Compound; Symmetry; System; Theory; Remark; Result
Ag2O3 (silver oxide); No. 43; (010) surface plane, d_slab = 12.9 Å; r2SCANh+D4; doubtful: the step to a band edge, which was taken from another method's bands, may not hold here; electron affinity χ 6.34 eV
AuCu3Sn4; C2/m; -; RPBE; -; calculated electronic band gap 0.00 eV
BaAg4Sb2 (barium silver antimonide); No. 166; -; DFT-PBE; -; near-Fermi-level density of states (DOS, window half-width ≈ 0.4 eV) 0.172 states/eV per atom
CoNiSi4 (cobalt nickel silicide); No. 166; Vac_Ni⁰ center, 24-atom host supercell, chemical potentials taken from the elemental phases; r2SCAN+rVV10; doubtful: it includes the strain energy of another functional's geometry; formation enthalpy 3.01 eV
Hf7ZrC8 (hafnium zirconium carbide); No. 123; N_i⁰ center, periodic cell with 32 atoms; DFT-PBE; -; maximum host-atom displacement 0.581 angstrom
MoC (molybdenum carbide); No. 194; -; DFT-PBE; -; volume per atom 10.5 Å³ per atom
CrMnSe2 (chromium manganese selenide); No. 164; -; PET-OMat-S (machine-learned potential); not the ground state; incompressibility 37 GPa
Pb5HfTi4O15 (lead hafnium titanium oxide); No. 8; Ti_Pb⁰ center (site 2 of 5), periodic cell with 25 atoms; DFT (r2SCAN); -; "avg. 1NN radial relaxation around the defect (+ outward, − inward) -0.063 angstrom; maximum host-atom displacement 0.521 angstrom"
TaNbC2 (tantalum niobium carbide); No. 166; (11-20) surface plane, d_slab = 9.4 Å; DFT-PBE; doubtful: it includes the strain energy of another functional's geometry; E_surf 3.21 J/m2
La2YAl3O9 (lanthanum yttrium aluminum oxide); No. 164; -; SevenNet-0 (machine-learned potential); -; volume per atom 10.8 Å³ per atom
NbWReS6 (niobium tungsten rhenium sulfide); -; Vac_S⁰ center (next to 2 Nb and 1 W) in a sheet, periodic cell with 27 atoms; DFT (LDA); -; electron affinity χ 4.83 eV
Sn2HfGeO8; No. 71; -; DFT-PBEsol; -; "calculated maximum gap around the Fermi energy 1.432 eV; calculated energy gap between occupied and unoccupied states 1.432 eV"
ThCo2Si2 (thorium cobalt silicide); No. 139; (100) surface plane, d_slab = 4.0 Å; MACE-MPA-0 (machine-learned potential); -; E_surf 1.72 J/m2
AlGa3P2As2; No. 160; As_P⁰ center (site 2 of 2), periodic cell with 32 atoms; DFT-PBEsol; -; "calculated maximum gap around the Fermi energy 1.085 eV; calculated energy gap between occupied and unoccupied states 1.085 eV"
GaAlP2 (gallium aluminum phosphide); No. 26; -; DFT-PBEsol; -; volume per atom 20.3 Å³ per atom
Rb4TiSe4 (rubidium titanium selenide); No. 215; -; hybrid DFT (HSE06); -; "calculated maximum gap around the Fermi energy 3.232 eV; calculated energy gap between occupied and unoccupied states 3.232 eV"
HfZrO4 (hafnium zirconium oxide); No. 7; Vac_O⁰ center (site 2 of 4), 24-atom host supercell, chemical potentials taken from the elemental phases; SevenNet-l3i5 (machine-learned potential); -; formation enthalpy 6.66 eV
Ta5VC6 (tantalum vanadium carbide); No. 12; (100) surface plane, d_slab = 6.6 Å; DFT (LDA); -; "average nearest-neighbor distance ⟨dNN⟩ 2.115 angstrom; separation of the film's two opposite outermost atomic planes 4.525 angstrom; minimum distance between any two atoms 2.038 angstrom"
boron subarsenide (B6As); -; Vac_As⁰ center, periodic cell with 56 atoms; revPBE; -; "net spin magnetization integrated over the cell 0.989 μ_B; largest on-site spin moment 0.193 μ_B"
B1 YSb(001) surface; -; d_slab = 9.2 Å; DFT-PBEsol; -; work function Φ 3.98 eV
Sc5InN6 (scandium indium nitride); No. 12; -; DFT-PBE; -; harmonic average of the effective mass of holes over crystal directions 0.491 m_0
Al3InSb4 (aluminum indium antimonide); No. 215; -; MACE-MPA-0 (machine-learned potential); -; volume per atom 31.3 Å³ per atom
Hf2SiGe; No. 47; -; DFT-PBEsol; -; "a 3.883 angstrom; unit-cell edge length b 3.775 angstrom; lattice constant c 4.816 angstrom; density 10.77 g/cc; average nearest-neighbor distance ⟨dNN⟩ 2.708 angstrom; Hf–neighbour distance averaged over the 12 closest atoms 2.954 angstrom"
WTaGe2Si2(010) surface; No. 38; d_slab = 4.6 Å; DFT-PBE; doubtful: it includes the strain energy of another functional's geometry; E_surf 1.74 J/m2